At the HSE06 hybrid DFT level, wurtzite AlN doped with 25% B on the cation sites (stress-free, one quasi-random Al36B12N48 cell) (remark: the same calculation in r2SCAN+rVV10 missed its lab check) shows a thickness-extensional coupling factor squared, k_t² of 3.3 %.
At the r2SCAN meta-GGA level, C on Si's site next to interstitial H in 4H-SiC (space group P63mc) (4H polytype, charge +1, on the Si site with 4 C at 1.88 to 1.89 Å) (remark: such values missed their lab check) shows a C 1s binding energy shift relative to defect-free bulk in the initial-state approximation (single atom 0.8 Å from the defect centre) of 4.44 eV, an initial-state C 1s core-level binding-energy shift relative to the perfect crystal, averaged over 3 atoms 1.8 Å from the defect center of 1.68 eV, a C 1s binding energy shift relative to defect-free bulk in the initial-state approximation (single atom 1.9 Å from the defect centre) of 0.06 eV and a C 1s binding energy shift relative to defect-free bulk in the initial-state approximation (single atom 3.1 Å from the defect centre) of 0.40 eV.
According to harmonic transition-state theory on r2SCAN+rVV10//rev-vdW-DF2, the reaction CH2NH* → CH2* + NH* on Mo/N-terminated β-Mo2N(001) (remark: the same calculation in rev-vdW-DF2 missed its lab check on barriers) has a base-10 logarithm of the forward reaction rate constant in s⁻¹ at 200 °C of -4.3, a base-10 logarithm of the forward reaction rate constant in s⁻¹ at 300 °C of -1.2, a base-10 logarithm of the forward reaction rate constant in s⁻¹ at 400 °C of 1.0, a log10 of the reverse rate coefficient in s⁻¹ per surface site at 300 °C, for unit coverages of the reacting species of -5.0 and a log10 of the probability of reaction per surface impingement from the gas at 300 °C of 0.0.
According to DD-RSH-CAM, Hf_{Pb} in tetragonal lead titanium oxide (space group No. 99) (remark: a further charge may be stable) has a highest stable charge state of 2 e and a lowest stable charge state of 0.00 e.
At the r2SCAN (VASP) level, interstitial He atom at an intrinsic stacking fault (ISF) on (111) in indium monoantimonide (InSb) (space group No. 216) (charge 0) shows a QTAIM charge of He at the energetically most favorable site in the fault of 0.0 e, a minimum He–In separation for the most stable site within the fault of 3.007 Å, a helium Bader net charge away from the fault (bulk-like site) of -0.1 e, a smallest helium–indium separation well away from the fault of 2.877 Å and a V_rel (far from the fault) of 3.0 Å^3.
At the r2SCAN+rVV10 level, a Janus S–W–Te monolayer (H-WSTe) placed S face down on single-layer WSe₂ with the AbA CbC stacking pattern (sites lettered from the bottom, anions in capitals, strained to a common lattice) (remark: not checked against measurements) shows a valence-band maximum (VBM) at Γ vs. vacuum above the slab of -3.799 eV, a projected weight of the highest-energy valence band state on layer 1 from the bottom of 60 %, a projected weight of the highest-energy valence band state on layer 2 from the bottom of 40 %, an E_CBM at wave vector 0.56 × ΓK w.r.t. the vacuum above the top surface of -3.050 eV, a CBM weight on layer 1 from the bottom of 3 % and a CBM weight on layer 2 from the bottom of 97 %.
According to ωB97M-V//ωB97X-D3(BJ), the gas-phase dissociative ionization e⁻ + TaF4(NHtBu) → TaF4 + NHtBu⁺ (rearranged) + 2 e⁻ (remark: not checked against measurements) has a 0 K thermochemical threshold energy of 8.94 eV.
At the DFT (PBEsol) level, wurtzite-type AlN containing O at 6.25% of anion sites and charge-balancing cation vacancies at 2.08% of cation sites ((0001) film at -3% biaxial strain, Al47N45O3 cell) (remark: the same calculation in r2SCAN+rVV10 missed its lab check) shows a basal-plane high-frequency permittivity ε_∞,11, 3 ∥ c of 4.37 and an electronic dielectric constant along [0001] of 4.65.
At the rev-vdW-DF2//r2SCAN+rVV10 level, the reaction [C2H5O]* + Hf(NMe2)4 → NMe2* + [C2H5O]Hf(NMe2)3 (Hf(NMe2)4 = tetrakis(dimethylamido)hafnium) at a full inhibitor layer of ethanol (bound by EtOH → C2H5O* + ½ H2; 4.7 per nm²), less one molecule per cell, on bare Cu(111) surface (1.48 nm² cell) (remark: not checked against measurements; from a constrained structure, not a true saddle; the top may be a constrained point on the way into the layer) shows a saddle-point energy relative to the isolated reactants of -0.05 eV and an E_TS − E_IS, with the adsorbed state as initial state (IS) of 0.53 eV.
At the B2GP-PLYP-D3(BJ)//ωB97X-D3(BJ) level, Cl⁺ fragment ion production via e⁻ + HfCl₄(CO) → HfCl₃(CO) + Cl⁺ + 2e⁻ in the gas phase (remark: not checked against measurements) shows a 0 K thermochemical threshold energy of 17.61 eV.
At the r2SCAN meta-GGA level, the V_Ta–O complex in tantalum heminitride (Ta₂N) (space group No. 162) (O next to 5 Ta and 2 N) (remark: not checked against measurements) shows an interstitial O–vacancy binding energy without zero-point correction (positive = attractive) of 1.54 eV and a binding energy E_b between the vacancy and the O interstitial (zero-point vibrations included, positive if binding is favourable) of 1.53 eV.
At the r2SCAN meta-GGA level, a Ga atom (neighbours O at 1.90, 1.92, 1.95, 1.99 and 2.01 Å; nearest metal Ga at 2.83 Å; 4.2 Å from the defect) at interstitial H (charge 0; as H on metal; nearest metals Ga at 1.8 Å, Ga at 2.2 Å, Ga at 2.6 Å, Ga at 2.8 Å and Ga at 3.4 Å) in Ga₂O₃ in the amorphous state (remark: a learned potential made the glass; this method's Ga and In couplings were 30 to 70% too small in two measured radicals; the isotropic part lacks core polarization; this form is never the stable one in HSE06) shows an isotropic hyperfine coupling a_iso of gallium-69 of 12.2 MHz, a principal value of A(⁶⁹Ga) with the smallest magnitude of 11.0 MHz, a principal ⁶⁹Ga HFCC (middle in magnitude) of 11.0 MHz and a ⁶⁹Ga hyperfine tensor eigenvalue of greatest magnitude of 14.7 MHz.
According to r2SCAN meta-GGA, diffusion of the Si vacancy along the coincidence interface of tetragonal MoSi2(110) with β-Si3N4(0001) (matched at 3:1 surface cells, rotated by 29.9°, Si3N4 strained by 3.1% and 2.8%) (remark: this method missed its lab check; an idealized interface) has a diffusion barrier along [1̄11] of 1.30 eV, an in-plane hopping barrier perpendicular to [1̄11] of 1.30 eV, an excess migration barrier over bulk for the easiest direction of 0.72 eV and a migration barrier in the easiest direction minus the bulk's, plus the segregation energy of -0.05 eV.
At the PBEsol ΔSCF on r2SCAN+rVV10 geometries level, a Hf atom (in C7H11HfN; bonded to N and 5 C, and to 4 O of the surface) of the adsorbed product of the step O-H* + O-Hf(C5H5)(NMe2)2* → (O)2Hf(C5H5)(NMe2)* + HNMe2 (earlier: HfCp(NMe2)3 binds at O-H and loses NMe2 as HNMe2) on HfO₂(1̄11) (monoclinic, hydroxylated, 2.3 terminal OH nm⁻² + 2.3 bridging OH nm⁻²) (coverage 0.76 per nm²) (remark: its lab check passed, but had no case like this; the product may have lower forms; less sure for a transition metal in a compound) shows a Hf 4f7/2 core-level shift with respect to the substrate line of -0.43 eV.
According to rev-vdW-DF2//r2SCAN+rVV10, the etch step (*Ge)SiCl3 → *GeCl + SiCl2(g) (SiCl2 leaving; once the site has reacted with 2 Cl2) on Si₀.₅Ge₀.₅(100)-(2×1):Cl (one Cl per dimer atom) (at the Si that starts bonded to Cl at 2.07, Cl at 2.07, Cl at 2.08, Cl at 2.69 and Ge at 2.55 Å, whose 2.07 Å bond breaks, whose 2.55 Å bond breaks, 1.22 nm² cell) (remark: r2SCAN+rVV10 missed its lab check on barriers; includes the strain of a crowded layer; one random arrangement of the alloy) has a kinetic barrier of 0.96 eV.
At the HSE06 on r2SCAN geometries level, an O atom (bonded to 2 In, 1 Ga and 1 Zn at 1.88 to 2.51 Å) in InGaZnO₄ quenched into the amorphous state at 3 K ps⁻¹ (defect-free, quenched sample 5) (remark: such values missed their lab check; a learned potential made the glass) shows an electric quadrupole coupling constant C_Q of the O-17 nucleus of -2.29 MHz.
At the r2SCAN+rVV10 level, the band of the rock of CH2 bonded to C and N (mixed with the rock of CH3 bonded to C; 2 modes per cell) at the reacting site after the step O-H* + O-Hf(NEtMe)3* → (O)2Hf(NEtMe)2* + HNEtMe (earlier: Hf(NEtMe)4 binds at O-H and loses NEtMe as HNEtMe) on a-SiO₂ terminated by OH at an areal density of 4.1 nm⁻² (1.5 nm² cell) (remark: such values missed their lab check in r2SCAN+rVV10; one small patch, and a learned potential made the glass; the product may have lower forms) shows a harmonic frequency ω of the band's lowest-frequency mode of 798 1/cm and a harmonic vibrational frequency of the band's highest mode of 804 1/cm.
According to CCSD(T)//ωB97X-D3(BJ), Cl⁺ fragment ion production via e⁻ + HfCl₃(OSiH₃) → HfCl₂(OSiH₃) + Cl⁺ + 2e⁻ in the gas phase (remark: not checked against measurements) has a 0 K thermochemical threshold energy of 18.16 eV.
According to PBEsol on r2SCAN geometries, a-SiOC with 9% C and no H, with a single La interstitial (charge +1, Fermi level at mid-gap, mean over cells' lowest sites) (remark: not checked against measurements; the glass is a bond-switching model) has a heat of solution relative to bulk La of -1.80 eV and a solution energy relative to a free lanthanum atom of -6.55 eV.
According to r2SCAN meta-GGA, a vacant O site near the interface of the HfO₂/SiO₂ stack on the (001) face of Si (0.1 Å into the amorphous HfO2 from interface 2, the first interface of SiO2 with HfO2, at a site bonded to 2 Hf + 1 Si) (remark: one site in one model; shallow levels aren't counted; a nearby site is lower; a lower state of another sort isn't counted; the defect moves or rebonds away from this site; includes a wider rearrangement of the stack; a lower structure may be missing) has a charge state of lowest formation energy with E_F at the silicon valence band edge of 2 e and a charge state of lowest formation energy at the Si conduction band minimum of 0.00 e.
According to LAK on r2SCAN geometries, an O atom (bonded to 4 In; 3.04 Å from the defect) at an O vacancy holding two H (charge +2; as one H on metal and a hydroxyl; the missing O was bonded to 3 In; nearest metals In at 2.1 Å, In at 2.1 Å, In at 2.3 Å, In at 3.4 Å and In at 3.6 Å) in amorphous In-Zn-O with In:Zn = 5:1 (remark: such values missed their lab check; a learned potential made the glass; includes a lasting rearrangement of the glass) has an electric quadrupole coupling constant C_Q of the O-17 nucleus of -1.21 MHz.
According to r2SCAN + harmonic transition-state theory, interstitial phosphorus diffusion in copper dialuminide (CuAl₂) (space group No. 140) (in the fastest direction, along [001]) (remark: not checked against measurements; most of the impurity would be trapped at vacancies, so a measured diffusivity would be lower) has a common logarithm of the diffusion constant in m² s⁻¹ at 100 °C of -12.8, a common logarithm of the diffusion constant in m² s⁻¹ at 400 °C of -10.1, a common logarithm of the diffusion constant in m² s⁻¹ at 800 °C of -8.8, an effective activation energy of diffusivity, −k_B d(ln D)/d(1/T), at 400 °C of 0.45 eV and a log₁₀[D₀/(m² s⁻¹)] at 400 °C of -6.7.
According to LAK on r2SCAN geometries, a Zn atom (neighbours O at 1.94, 1.96, 2.01 and 2.17 Å; H at 1.83 Å; nearest metal Zn at 2.67 Å; 1.83 Å from the defect) at interstitial H (charge 0; as H on metal; nearest metals Zn at 1.8 Å, Zn at 1.8 Å, Ga at 2.5 Å, Zn at 2.9 Å and Zn at 3.0 Å) in amorphous In-Ga-Zn-O (In:Ga:Zn = 1:1:2) (remark: a learned potential made the glass; the structure isn't a minimum in HSE06; the isotropic part lacks core polarization; this form is never the stable one in HSE06) has an A_iso(⁶⁷Zn) of -51.5 MHz, a ⁶⁷Zn hyperfine coupling A_xx (smallest-magnitude principal value) of -37.9 MHz, a ⁶⁷Zn HFC tensor principal value of intermediate magnitude of -51.5 MHz and a principal ⁶⁷Zn hyperfine coupling constant of largest magnitude of -65.2 MHz.
According to HSE06 hybrid DFT, Y_{Ge} in tetragonal germanium oxide (in its lowest form at each charge) (remark: the supercell may bias an open shell's anisotropy; not checked against measurements) has a lowest principal value of the force dipole tensor at defect charge q = 0 (positive when it dilates the crystal) of 19.8 eV, a second-largest principal component of the elastic dipole tensor for charge state 0 (positive if the defect expands the lattice) of 27.7 eV and a largest eigenvalue of the defect force-dipole tensor at charge 0 (positive when the defect expands the lattice) of 35.2 eV.